Compound	Symmetry	Case	Theory	Remark	Result	measured
C2 Ge1 Si2 Sn1	I4̄m2, #119	neutral Sn vacancy (V(Sn)), 30-atom cell	BLYP	-	average DOS within approximately ±0.4 eV of the Fermi level 0.218 states/eV per atom	-
Al3 Pt2	P3̄m1, #164	-	DFT-PBE	-	length of lattice vector a 4.236 Å; c 5.236 Å; crystallographic density D_x 9.612 g/cm^3; average nearest-neighbor distance 2.531 Å; shortest interatomic distance 2.514 Å	a = 4.208, c = 5.172 Å (Ni2Al3 type); Al3 Pt2 (phase not stated): density = 9.862 g/cm³ (phase stable below 1794 K, X-ray)
Ge2 Pt6 Si1	P6̄, #174	-	BLYP	doubtful: it includes the strain energy of another functional's geometry	ΔH_f -0.24 eV per atom	-
Cu2 Sb1	-	(001)-oriented slab, about 12 Å thick, with Pb for the outermost Sb	vdW-DF-cx	-	average DOS within approximately ±0.2 eV of the Fermi level 0.361 states/eV per atom	-
Mg2 O3 Zn1	Immm, #71	(010)-oriented surface, 4.3 Å film	DFT-HSE06	-	computed band-gap energy 3.75 eV	-
Br2 Pb1	-	Sb substitutional on Pb (Sb(Pb)) in a sheet, 25% Sb	DFT-PBE	-	total magnetization of the cell 1 Bohr magnetons; maximum spin magnetic moment on a single atom 0.380 Bohr magnetons	-
As1 O4 Sb1	P2₁/m, #11	-	DFT-r2SCAN	doubtful: it includes the strain energy of another functional's geometry	ΔH_f -1.40 eV per atom	-
Al3 B1 P4	P4̄3m, #215	-	LAK	-	mean atomic volume 18.4 Å3/atom	-
YScAlN3	P1	-	DFT-PBEsol	doubtful: it relaxed to a cell whose proportions differ from the given one's by over 8%	computed widest band gap in the vicinity of the Fermi level 0.301 eV; computed HOMO-LUMO gap 0.301 eV	-
Ga1 In1 P2	Pmn2₁, #31	(100)-oriented surface, 4.0 Å film	HSE06@PBE	-	computed lowest direct bandgap 2.696 eV	bulk Ga0.5In0.5P (alloy, F-43m): band gap = 1.9 eV (298 K, direct, random alloy (disordered Ga/In))
NbMoAs2	P21/m	(010) surface, 6.9 Å film	PET-MAD-S 1.6 (machine-learned potential)	-	surface energy per unit area 1.73 J m⁻²	-
Al6 As2 P1 Sb3	Pm, #6	neutral As-on-Al antisite defect (As(Al)) (site 4 of 6), 48-atom cell, from the pure elements	DFT-PBEsol	-	E_f 1.56 eV	-